Simulation summary

We ran r²SCAN on Co4Zn5 (I4/mmm) and found that its maximum atomic magnetic moment μ_max is 1.67 μ_B, its saturation magnetization is 0.66 T, its magnitude of the spin polarization at the Fermi level is 61 % and its E(lowest non-FM order) − E(FM) is 32.3 meV per magnetic atom.
When NiPd3Te (I4/mmm) is calculated with r²SCAN, the net spin moment is 0.26 μB/atom.
We ran r²SCAN on Nb5Si2 (P21/m) and found that its density is 7.35 g/cm3, its signed distance to the hull of all other phases (positive above) is 4 meV atom⁻¹, its atomisation energy per atom is 6.49 eV per atom and its DOS at EF is 0.46 per eV per atom.
We ran r²SCAN on FeNb2 (P42/mnm) and found that its lowest zone-center optical phonon frequency is 67 cm-1 and its maximum zone-center phonon frequency without the nonanalytic correction is 283 cm-1.